First-principles data

the study of adsorption in HSE06 (starting from r2SCAN's structures) gives the (110) surface plane of chalcopyrite CuGaTe₂ (remark: at this coverage) a ΔE_H* (HSE06) of 0.68 eV.